Computed values

Task: estimate the PBEsol on HSE06 geometries result for an O vacancy ($\mathrm{V_{O}}$) in hexagonal lanthanum(III) oxide in P-3m1 (charge +1, spin 1/2, on the O site with 6 La at a mean 2.73 Å, about D3d symmetry, nucleus: La with 6 O at 2.30 to 2.72 Å, with the most spin, mean of 6 alike) (remark: the isotropic part lacks core polarization).
Answer: isotropic hyperfine constant a$_{iso}$ of ¹³⁹La 140 MHz and axial component T of the ¹³⁹La A-tensor (A∥ = a$_{iso}$ + 2T) 20.8 MHz